HSE06 hybrid DFT gives orthorhombic Pb$_{2}$TiSnO$_{6}$ [Pmm2, no. 25] a mean atomic volume of 13.2 Å^3/atom.

DFT (PBEsol) predicts that monoclinic Sn$_{2}$Ni$_{4}$SeS$_{5}$ [Cm, no. 8] has a mean atomic volume of 16.7 Å^3/atom.

DFT (PBEsol) gives the point defect Ta$_{Mo}$ (site 1 of 3) in hexagonal W$_{2}$Mo$_{5}$C$_{7}$ [P$\bar{6}$m2, no. 187] (20% Ta doping) an electronic density of states near the Fermi level (within about 0.4 eV) of 0.279 states/eV per atom.

HSE06 hybrid DFT gives SrAu2ZnSn [I-4m2] a computed VBM–CBM gap of 0.00 eV.

r2SCAN meta-GGA gives tetragonal PtNi$_{8}$ (1 0 0) [I4/mmm, no. 139] (3.7 Å thin film) an electronic density of states near the Fermi level (within about 0.2 eV) of 1.133 states/eV per atom, a near-E$_{F}$ spin polarization of -65.47 % and a maximum spin magnetic moment on a single atom of 0.928 μB.

r2SCAN meta-GGA predicts that hexagonal Ru$_{2}$IrCo [P$\bar{6}$m2, no. 187] has a ΔH$_{f}$ of 0.11 eV per atom.

r2SCAN+rVV10 predicts that the point defect Rh$_{Co}^{0}$ in cubic RhCoZnGa [F$\bar{4}$3m, no. 216] (32-atom host supercell, chemical potentials taken from the elemental phases) has a defect formation energy of -1.22 eV.

r2SCAN+D3(BJ) gives the point defect Ta$_{Sn}^{0}$ (site 2 of 2) in trigonal Ta$_{2}$Sn$_{2}$S$_{7}$Se [P3m1, no. 156] (periodic cell with 48 atoms) a mean outward relaxation of the nearest neighbours around the defect of -0.080 Å and a maximum displacement of a host atom from its unrelaxed position of 0.103 Å.

r2SCAN+D3(BJ)-ATM+SOC predicts that hexagonal La$_{2}$O$_{3}$ (10$\bar{1}$1) [P$\bar{3}$m1, no. 164] (5.9 Å thin film) (remark: doubtful: it includes the strain energy of another functional's geometry) has a surface formation energy of 1.17 J/m².

optPBE-vdW gives trigonal ZnBi$_{2}$O$_{6}$ (10$\bar{1}$0) [P$\bar{3}$1m, no. 162] (9.5 Å thin film) an EA of 6.58 eV.

HSE06 hybrid DFT predicts that a two-dimensional structure of TiS$_{3}$ has a computed widest band gap in the vicinity of the Fermi level of 1.095 eV and a computed highest occupied to lowest unoccupied eigenvalue gap of 1.095 eV.

MACE-MPA-0 (machine-learned potential) gives NaAg3Al2B2S8 [C2] (remark: doubtful: the cell and its end members may not have kept one structure) a mixing enthalpy with respect to I$\bar{4}$ Ag$_{2}$AlBS$_{4}$ and I$\bar{4}$ Na$_{2}$AlBS$_{4}$ of 8.368 meV/atom.

r2SCAN meta-GGA predicts that the point defect V$_{Sr}^{0}$ (site 2 of 4) in tetragonal Sr$_{10}$Bi$_{4}$O$_{3}$ [I4/mmm, no. 139] (periodic cell with 34 atoms) (remark: doubtful) has an electronic density of states near the Fermi level (within about 0.4 eV) of 0.308 states/eV per atom.

r2SCAN+SOC predicts that tetragonal PtCu$_{2}$ [I4$_{1}$/amd, no. 141] has an electronic density of states near the Fermi level (within about 0.4 eV) of 0.506 states/eV per atom.

N12 predicts that tetragonal AgCuAl$_{2}$Te$_{4}$ (1 0 0) [I$\bar{4}$2m, no. 121] (15.2 Å thin film) has a valence band maximum below the vacuum level of 4.80 eV.

HSE06 hybrid DFT predicts that the point defect Sb$_{Ge}$ in tetragonal Hf$_{2}$Ge [I4/mcm, no. 140] (1 in every 8 substituted) has an electronic density of states near the Fermi level (within about 0.4 eV) of 0.281 states/eV per atom.